When Zn2SiO4 (space group I-42d) (-3% biaxial strain in the (001) plane, other dimensions held) is calculated with PBE, the mean distance to the nearest neighbour is 1.730 Å, the shortest distance from O to its first shell of neighbours is 1.641 Å and the longest distance from O to its first shell of neighbours is 1.641 Å. When ordered PtGe₀.₂₅Si₀.₇₅ (space group R3) (on the lattice of Co4GeSi3) is calculated with PBEsol, the mean distance to the nearest neighbour is 2.287 Å and the mean distance from the Pt site to its 13 nearest neighbours is 2.557 Å. We ran PBEsol on niobium nitride (space group Fm3̄m) (on the lattice of HfN) and found that its mean distance to the nearest neighbour is 2.245 Å and its mean distance from the Nb site to its 6 nearest neighbours is 2.245 Å. We ran PBE on AuIn₂ (space group I4/mmm) (on the lattice of CuIn2) and found that its mean distance to the nearest neighbour is 2.959 Å and its mean distance from the Au site to its 12 nearest neighbours is 3.034 Å. When TiZn₃ (space group Pm3̄m) (on the lattice of VZn3) is calculated with PBEsol, the mean distance to the nearest neighbour is 2.663 Å and the mean distance from the Ti site to its 12 nearest neighbours is 2.663 Å. We ran PBE on Na₂NbO₆Ta (space group P4/mmm) (-3% biaxial strain in the (001) plane, other dimensions held) and found that its mean distance to the nearest neighbour is 2.098 Å, its shortest distance from Ta to its first shell of neighbours is 1.928 Å and its longest distance from Ta to its first shell of neighbours is 1.994 Å. We ran PBEsol on GaNi₂Sb (space group Pmn2₁) (+2.4% uniaxial strain along [001], other dimensions held) and found that its mean distance to the nearest neighbour is 2.430 Å, its shortest distance from Ni to its first shell of neighbours is 2.395 Å and its longest distance from Ni to its first shell of neighbours is 2.999 Å. When Hf₂I₃P₃ (space group Pm) (+1.6% biaxial strain in the (001) plane, other dimensions held) is calculated with PBE+D3(BJ), the mean distance to the nearest neighbour is 2.628 Å, the shortest distance from Hf to its first shell of neighbours is 2.519 Å and the longest distance from Hf to its first shell of neighbours is 2.572 Å. We ran PBEsol on Na6AsPSe8 (space group P-4) (+1.5% biaxial strain in the (001) plane, other dimensions held) and found that its mean distance to the nearest neighbour is 2.552 Å, its shortest distance from P to its first shell of neighbours is 2.233 Å and its longest distance from P to its first shell of neighbours is 2.233 Å. We ran PBEsol on AlInO₃ (space group R3̄c) (on the lattice of YAlO3) and found that its mean distance to the nearest neighbour is 1.956 Å and its mean distance from the In site to its 3 nearest neighbours is 2.088 Å. We ran PBE on Se₄TaV (space group Cmmm) (+1.5% uniaxial strain along [001], other dimensions held) and found that its mean distance to the nearest neighbour is 2.525 Å, its shortest distance from V to its first shell of neighbours is 2.489 Å and its longest distance from V to its first shell of neighbours is 2.619 Å. We ran PBEsol on TiCr3Al2C2 (space group P3m1) (+1.12% shear strain between [1-100] and [11-20]) and found that its mean distance to the nearest neighbour is 2.132 Å, its shortest distance from Al to its first shell of neighbours is 2.634 Å and its longest distance from Al to its first shell of neighbours is 2.880 Å. When BN₂Sc (space group Amm2) (on the lattice of AlBN2) is calculated with rev-vdW-DF2, the mean distance to the nearest neighbour is 1.541 Å and the mean distance from the Sc site to its 3 nearest neighbours is 1.837 Å. We ran PBE on AgGdPb (space group P6₃/mmc) (on the lattice of GdCuPb) and found that its mean distance to the nearest neighbour is 2.881 Å and its mean distance from the Ag site to its 3 nearest neighbours is 2.681 Å. We ran PBEsol on Co₇Ge₆Ti₄ (space group Im3̄m) (+2% uniaxial strain along [111], other dimensions held) and found that its mean distance to the nearest neighbour is 2.437 Å, its shortest distance from Ti to its first shell of neighbours is 2.670 Å and its longest distance from Ti to its first shell of neighbours is 2.763 Å. We ran PBEsol on ordered Sn₀.₁₂₅Ge₀.₈₇₅ (space group Amm2) (+2% uniaxial strain along [100], other dimensions held) and found that its mean distance to the nearest neighbour is 2.496 Å, its shortest distance from Sn to its first shell of neighbours is 2.594 Å and its longest distance from Sn to its first shell of neighbours is 2.609 Å.